Compound & Symmetry & System & Method & Remark & Result \\
\hline
KB15N15(N3) & Pm & - & at 0 K, r2SCAN+rVV10 & - & largest clamped Pockels coefficient r 4.44 pm/V; largest clamped n³r 34.8 pm/V; clamped n³r over the permittivity along the field in the best direction 6.23 pm/V \\
LiTa2AsTe2 & P6_3/mmc & - & r2SCAN meta-GGA & - & magnetic moment 0.0 μB per atom \\
Cu2SiO3 & Cmc21 & - & derived from AMSET without the carriers' screening of phonons (r2SCAN's bands fitted to HSE06's, with spin-orbit coupling), and from the phonons' Boltzmann equation (r2SCAN) & - & peak figure of merit with holes at 900 K for the lattice scaled from 300 K 0.32 \\
BaRu4O8 & I4/m & - & r2SCAN meta-GGA & - & formation energy -1.4 eV per atom \\
Zr8B12SeS & P-6m2 & - & r2SCAN meta-GGA & - & resistivity at 300 K of a square wire 8 nm wide in r2SCAN 29.2 μΩ cm \\
Y2PaRu2 & C2/c & - & isotropic Eliashberg theory in r2SCAN & - & superconducting temperature by isotropic Eliashberg theory 10.2 K \\
Ag3PSe4 & C2 & - & r2SCAN+rVV10 & - & volume 24 Å³ per atom \\
GaAl(H2S)BrCl5·H2O & P1 & - & r2SCAN meta-GGA & - & magnetic moment 0.0 μB per atom \\
NaSc2AsS2 & R3m & - & r2SCAN meta-GGA & - & magnetic moment 0.0 μB per atom \\
Sc2SeS & P6_3/mmc & - & r2SCAN meta-GGA & - & bulk modulus 99 GPa \\
Be2SnSiP4 & I-4 & (123) facet & r2SCAN meta-GGA & may be polar & surface energy 1.2 J/m² \\
Rb5SnP3 & Pnma & - & r2SCAN meta-GGA & - & electronic permittivity by r2SCAN 4.98 \\
NaBaP & P-62m & - & r2SCAN+rVV10 & - & bulk modulus 37 GPa \\
ZnAlNOF6 & C2/m & (20-1) facet & r2SCAN+rVV10 & may be polar & surface energy 1.0 J/m² \\
SrLaO2(O2) & Cm & - & HSE06 hybrid DFT & - & birefringence at 193 nm on HSE06's bands 0.418; refractive index at 193 nm on HSE06's bands 2.33 \\
Sb2SeS2 & Pnma & - & r2SCAN+rVV10 & - & density 4.89 g/cm³; energy above competing phases 2 meV/atom; cohesive energy 3.20 eV/atom \\
Ti3Nb2CN4 & R-3m & - & linear response in r2SCAN & - & electron-phonon coupling λ 1.09 \\
HgAl2SnAs4 & I-42m & (100) surface & r2SCAN meta-GGA & - & surface energy 0.7 J/m² \\
CuTaWSe4 & Pmn2_1 & - & HSE06 hybrid DFT & - & computed band gap 0.9 eV \\
Ca2Al3 & Fdd2 & - & r2SCAN meta-GGA & - & shear modulus 30 GPa; Young's modulus 75 GPa \\
Mg7Ge2Bi2 & P-4m2 & - & r2SCAN meta-GGA & - & lattice thermal conductivity in its best direction at 300 K by the Boltzmann equation in r2SCAN 2.94 W/(m K) \\
CsPaO3 & Pm-3m & - & r2SCAN meta-GGA & - & scattering efficiency of the strongest Raman line above 50 cm⁻¹ 0.0 10⁻⁹ per cm and steradian; scattering efficiency of all the Raman lines above 50 cm⁻¹, longitudinal ones aside 0.0 10⁻⁹ per cm and steradian; highest vibration at Γ, without the longitudinal shift 326 cm⁻¹ \\
ReRuOs & P2_1/m & (001) facet & r2SCAN meta-GGA & - & surface energy 3.1 J/m² \\
MgZn3Se4 & I-42m & carriers: holes & PBEsol, with HSE06's band energies & - & acoustic phonons' share of the holes' resistance, to the nearest 5% 10 %; holes' density-of-states mass on HSE06's bands 1.16 mₑ \\